DFT results

Task: estimate the DD-r²SCAN result for niobium incorporated on the silicon sublattice in alpha-quartz silica (space group P3221, #154) (net spin 1 μB at charge 0 and 2 μB at charge -1) (remark: such barriers missed their lab check, and real ones can be far lower).
Answer: height of the crossing point above the initial-state minimum in the configuration coordinate diagram, electron capture at q = 0 0.21 eV and Marcus barrier for electron capture in charge state 0 0.17 eV

Task: estimate the r²SCAN result for a complex of the hydrogen interstitial and zirconium incorporated on the hafnium sublattice in m-hafnium oxide (net spin 0 μB at charge +1 and 1 μB at charge 0) (remark: one charge is never the lowest (negative U); from an extrapolated curve; such barriers missed their lab check, and real ones can be far lower).
Answer: height of the crossing point above the initial-state minimum in the configuration coordinate diagram, electron capture at q = +1 0.06 eV and Marcus barrier for electron capture in charge state +1 0.07 eV

Q: What does r²SCAN give for antimony incorporated on the gallium sublattice in gallium nitride (GaN) (net spin 0 μB at charge +2 and 1 μB at charge +1) (remark: such barriers missed their lab check, and real ones can be far lower)?
A: The hole capture barrier Eb (classical, CCD, initial charge state q = +1) is 0.48 eV.

Task: estimate the r²SCAN result for the nitrogen interstitial in IGZO (InGaZnO4) (space group P2/m, #10) (with its cations ordered, net spin 2 μB at charge +1 and 1 μB at charge 0, in a metastable form at charge +1) (remark: one charge is never the lowest (negative U); such barriers missed their lab check, and real ones can be far lower).
Answer: height of the crossing point above the initial-state minimum in the configuration coordinate diagram, electron capture at q = +1 0.03 eV, Marcus barrier for electron capture in charge state +1 0.02 eV, hole capture barrier Eb (classical, CCD, initial charge state q = 0) 0.00 eV and Marcus-theory energy barrier to hole capture, initial charge 0 0.01 eV

Q: What does HSE06 give for mercury incorporated on the silicon sublattice in zinc-blende Si0.5Ge0.5 (space group F-43m, #216) (an ordered alloy, net spin 1 μB at charge -1 and 0 μB at charge -2) (remark: the carrier changes its orbital on the way; such barriers missed their lab check, and real ones can be far lower)?
A: The height of the crossing point above the initial-state minimum in the configuration coordinate diagram, electron capture at q = -1 is 0.19 eV, the Marcus barrier for electron capture in charge state -1 is 0.26 eV and the Marcus-theory energy barrier to hole capture, initial charge -2 is 0.53 eV.

Q: What does HSE06 give for sulfur incorporated on the oxygen sublattice in sapphire (alumina) (net spin 0 μB at charge +2 and 1 μB at charge +1) (remark: one charge is never the lowest (negative U); a lower electronic state was found; one vibration describes it poorly; such barriers missed their lab check, and real ones can be far lower)?
A: The height of the crossing point above the initial-state minimum in the configuration coordinate diagram, electron capture at q = +2 is 1.65 eV, the Marcus barrier for electron capture in charge state +2 is 0.99 eV, the hole capture barrier Eb (classical, CCD, initial charge state q = +1) is 0.07 eV and the Marcus-theory energy barrier to hole capture, initial charge +1 is 0.09 eV.

Task: estimate the HISS result for rhodium incorporated on the zirconium sublattice in monoclinic zirconia (space group P21/c, #14) (net spin 1 μB at charge -2 and 0 μB at charge -3) (remark: one charge is never the lowest (negative U); such barriers missed their lab check, and real ones can be far lower).
Answer: height of the crossing point above the initial-state minimum in the configuration coordinate diagram, electron capture at q = -2 0.04 eV and Marcus barrier for electron capture in charge state -2 0.03 eV

Q: What does HISS give for an oxygen vacancy defect in hafnium silicate (HfSiO4) (space group I41/amd, #141) (net spin 1 μB at charge -1 and 0 μB at charge -2) (remark: one charge is never the lowest (negative U); the spin is unsure; a lower electronic state was found; such barriers missed their lab check, and real ones can be far lower)?
A: The height of the crossing point above the initial-state minimum in the configuration coordinate diagram, electron capture at q = -1 is 0.00 eV and the Marcus barrier for electron capture in charge state -1 is 0.00 eV.

Q: What does DD-r²SCAN give for the titanium interstitial in 4H-silicon carbide (net spin 1 μB at charge +3 and 2 μB at charge +2) (remark: the carrier changes its orbital on the way; from an extrapolated curve; such barriers missed their lab check, and real ones can be far lower)?
A: The hole capture barrier Eb (classical, CCD, initial charge state q = +2) is 0.12 eV.

Task: estimate the r²SCAN result for nickel incorporated on the aluminum sublattice in aluminum nitride (AlN) (net spin 2 μB at charge -1 and 1 μB at charge -2) (remark: from an extrapolated curve; such barriers missed their lab check, and real ones can be far lower).
Answer: height of the crossing point above the initial-state minimum in the configuration coordinate diagram, electron capture at q = -1 0.01 eV

Q: What does DD-r²SCAN give for molybdenum incorporated on the indium sublattice in bixbyite indium oxide (on the In site with 6 O neighbours at a mean 2.19 Å, net spin 0 μB at charge +3 and 1 μB at charge +2) (remark: from an extrapolated curve; such barriers missed their lab check, and real ones can be far lower)?
A: The height of the crossing point above the initial-state minimum in the configuration coordinate diagram, electron capture at q = +3 is 0.11 eV.

Task: estimate the r²SCAN result for P on Si's site next to interstitial H in beta-Si3N4 (space group P63/m) (net spin 1 μB at charge -1 and 0 μB at charge -2) (remark: it has rearranged away from the named sites; one charge is never the lowest (negative U); such barriers missed their lab check, and real ones can be far lower).
Answer: height of the crossing point above the initial-state minimum in the configuration coordinate diagram, electron capture at q = -1 0.02 eV, Marcus barrier for electron capture in charge state -1 0.01 eV and Marcus-theory energy barrier to hole capture, initial charge -2 1.08 eV

Task: estimate the HSE06 result for tungsten incorporated on the gallium sublattice in monoclinic gallium oxide (on the Ga site with 6 O neighbours at a mean 2.00 Å, net spin 1 μB at charge +2 and 2 μB at charge +1) (remark: the carrier changes its orbital on the way; from an extrapolated curve; such barriers missed their lab check, and real ones can be far lower).
Answer: height of the crossing point above the initial-state minimum in the configuration coordinate diagram, electron capture at q = +2 0.01 eV

Q: What does r²SCAN give for Hf on Ga's site in zinc-blende GaAs (space group F-43m) (net spin 0 μB at charge +1 and 1 μB at charge 0) (remark: one charge would lose its carrier to a band; such barriers missed their lab check, and real ones can be far lower)?
A: The height of the crossing point above the initial-state minimum in the configuration coordinate diagram, electron capture at q = +1 is 0.14 eV and the Marcus barrier for electron capture in charge state +1 is 0.14 eV.

Task: estimate the r²SCAN result for a tin-vacancy complex in silicon (Si) (net spin 2 μB at charge 0 and 1 μB at charge -1) (remark: it has rearranged away from the named sites; the spin is unsure; from an extrapolated curve; such barriers missed their lab check, and real ones can be far lower).
Answer: hole capture barrier Eb (classical, CCD, initial charge state q = -1) 1.97 eV

Q: What does DD-r²SCAN give for oxygen incorporated on the nitrogen sublattice in boron nitride (BN) (space group F-43m, #216) (net spin 0 μB at charge +1 and 1 μB at charge 0) (remark: one charge is never the lowest (negative U); from an extrapolated curve; such barriers missed their lab check, and real ones can be far lower)?
A: The height of the crossing point above the initial-state minimum in the configuration coordinate diagram, electron capture at q = +1 is 0.02 eV and the Marcus barrier for electron capture in charge state +1 is 0.02 eV.

Q: What does r²SCAN give for nitrogen incorporated on the oxygen sublattice in zinc oxide (ZnO) (net spin 1 μB at charge 0 and 0 μB at charge -1) (remark: this level is far from its measurements; from an extrapolated curve; such barriers missed their lab check, and real ones can be far lower)?
A: The hole capture barrier Eb (classical, CCD, initial charge state q = -1) is 0.04 eV.

Task: estimate the HSE06 result for a vacancy of O in cubic Y2O3 (space group Ia-3) (net spin 1 μB at charge +1 and 0 μB at charge 0) (remark: such barriers missed their lab check, and real ones can be far lower).
Answer: height of the crossing point above the initial-state minimum in the configuration coordinate diagram, electron capture at q = +1 0.19 eV and Marcus barrier for electron capture in charge state +1 0.16 eV